DFT results

PBEsol + Boltzmann transport with a constant mean free path run on PbCa (space group P4/mmm), after r2SCAN structural relaxation (remark: the same calculation in r2SCAN missed its lab check; the lattice has imaginary phonons at 295 K in one or more functionals; the mean Hall coefficient's sign depends on the scattering that is assumed; so anisotropic that a polycrystal's value can lie far from the mean) finished: ordinary RH at 295 K (H ∥ a, low-field limit, negative if electron-like) = 2.72 ×10⁻¹⁰ m³/C, weak-field ordinary Hall constant at 295 K for a c-axis field (positive if hole-like) = -0.965 ×10⁻¹⁰ m³/C, direction-averaged ordinary low-field Hall coefficient RH at 295 K (negative for electrons) = 1.49 ×10⁻¹⁰ m³/C